At the ωB97M-V//ωB97X-D3(BJ) level, the MnI2⁻ + I dissociation channel of electron attachment to an isolated MnI3 molecule (remark: not checked against measurements; spin-contaminated) shows a thermodynamic threshold energy at 0 K of -1.11 eV.
At the HISS level, an O vacancy near the interface of a SiO2 layer on top of Si3N4 (0.4 Å into the amorphous SiO2 from interface 1, at a site bonded to 2 Si) (remark: one site in one model; a metastable level in HSE06; not converged with the cell's size; the same calculation in HSE06 missed its lab check) shows a +2/+1 CTL referenced to the VBM of amorphous Si3N4 of 0.54 eV.
At the optB88-vdW//rev-vdW-DF2 level, the reaction PF3* → PF2* + F* on Al-terminated RuAl(100) (remark: not checked against measurements; an adsorbate has partly split) shows a reaction energy at infinite separation of the adsorbed species of -0.43 eV.
At the harmonic transition-state theory on r2SCAN+rVV10//rev-vdW-DF2 level, the step WCl5* + H* → WCl4* + HCl* on the Si-terminated (112) facet of the tetragonal phase of WSi2 (remark: the same calculation in rev-vdW-DF2 missed its lab check on barriers; close to its periodic image, so may depend on the cell's size; only an estimate, as no saddle converged; a reactant or product has no intact minimum) shows a log10 of the forward rate constant in s⁻¹ at 200 °C, per site at unit coverages of -12.0, a log10 of the forward rate constant in s⁻¹ at 300 °C, per site at unit coverages of -7.5 and a log10 of the forward rate constant in s⁻¹ at 400 °C, per site at unit coverages of -4.3.
According to HSE06 on r2SCAN geometries, an O atom (bonded to 1 In, 1 Ga and 1 Zn; 3.79 Å from the defect) at interstitial H (charge -1; as H on metal; nearest metals Ga at 1.7 Å, Zn at 2.0 Å, Zn at 2.4 Å, Zn at 2.8 Å and Zn at 3.2 Å) in amorphous In-Ga-Zn-O (In:Ga:Zn = 2:1:3) (remark: such values missed their lab check; a learned potential made the glass; usually not the lowest form at this charge; the sign means little, as η is near 1) has a nuclear quadrupole coupling constant C_Q of ¹⁷O of -3.69 MHz.
At the DFT (r2SCAN) level, an In atom (bonded to 6 O; 3.81 Å from the defect) at an O vacancy holding one H (charge +1; as H on metal; the missing O was bonded to 4 In; nearest metals In at 2.2 Å, In at 2.3 Å, In at 2.5 Å, In at 2.5 Å and Ga at 3.5 Å) in InGaZnO4 (amorphous, low density, 5.53 g/cm³) (remark: such values missed their lab check, which had only other elements; a learned potential made the glass) shows a C_Q(¹¹⁵In) of 140 MHz and an EFG tensor asymmetry of 0.48.
According to DD-RSH-CAM, a Si dopant on an Al site (Si_Al) in AlN (remark: this method missed its lab check) has a most positive stable charge of 1 e and a lowest charge state that is stable of -1 e.
At the DFT (PBEsol) level, the band of the O-H stretch of hydrogen-bonded OH bonded to two Hf (4 modes per cell) on aminated monoclinic HfO2(001), with 3.8 bridging NH2 and 3.8 bridging OH per nm² (1.1 nm² cell) (remark: such values missed their lab check in r2SCAN+rVV10) shows a harmonic vibrational frequency (intensity-weighted average) of 2784 cm^-1.
At the r2SCAN+rVV10 level, the reaction Ru(dmbd)(CO)2* + H2 → Ru(dmbd)(CO)(H2)* + CO (with the co-reactant's H-H bond parted) on amorphous Si3N4 with 4.3 NH2 and 4.3 NH per nm², carrying the product of Ru(dmbd)(CO)3 → Ru(dmbd)(CO)2* + CO (1.16 nm² cell) (remark: one patch of a glass that a learned potential made; the slab has a lower form) shows a dTS(Ru–H) of the bond formed in the reaction of 2.36 angstrom, a dTS(Ru–C) of the bond cleaved in the reaction of 2.73 angstrom and a minimum possible magnitude of the transition state's imaginary frequency of 254 cm^-1.
According to CCSD(T)//ωB97X-D3(BJ), the gas-phase ion-pair formation e⁻ + SnH2(NH2) → SnH2⁺ (as loosely held pieces) + NH2⁻ + e⁻ (remark: not checked against measurements) has a thermodynamic threshold energy at 0 K of 9.08 eV.
At the r2SCAN+rVV10 level, H2O2 adsorbed on Si(100)-(2×1), with one F on each dimer atom (coverage 0.85 per nm², intact) (remark: not checked against measurements; at best metastable, as a reacted form is lower in r2SCAN+rVV10) shows an E_ads (negative for stable adsorption) of -0.51 eV.
According to transition-state theory on ωB97M-V//r2SCAN+rVV10, the reaction [C4H11O3P]* + Ru(tmm)(CO)3 → [C4H11O3P]Ru(tmm)(CO)2* + CO (Ru(tmm)(CO)3 = tricarbonyl(trimethylenemethane)ruthenium) at a full inhibitor layer of butylphosphonic acid (bound by BuPO3H2 + OH* → PC4H10O3* + H2O; 4.5 per nm²) on hydroxylated m-ZrO2(-111) slab carrying 4.5 bridging OH per nm² (1.33 nm² cell, gas at 10 Pa) (remark: not checked against measurements; the reference layer relaxed to a lower form; the separated products may be too high; with estimated vibrations) has an Arrhenius activation energy of the gaseous product's desorption step, 250 °C of 0.47 eV and a decadic logarithm of the rate constant for release of the gaseous product from the surface in s⁻¹ at 250 °C of 7.6.